We ran rev-vdW-DF2 on the band of the Si-O stretch of OH bonded to Si (mixed with the motion of the slab's own bonds; the higher in wavenumber of 2 such; one mode per cell) at the reacting site before the step O-H* + SiCl4 → O-SiCl3* + HCl on a-SiO2 (4.1 OH/nm²) (1.5 nm² cell) (remark: one small patch, and a learned potential made the glass) and found that its average length of the stretching bonds is 1.634 Å.

When the band of the antisymmetric Si-H stretch of SiH3 bonded to Si (one mode per cell) at the reacting site after the step Si2H6(g) → SiH3* + SiH3* (at neighbouring atoms of two dimers in one row (bare Si and bare Ge)) on Si(001)-(2×1):H surface (termination intact outside the sites involved) (2.4 nm² cell) is calculated with DFT-PBEsol (remark: the product may have lower forms), the average length of the stretching bonds is 1.499 Å.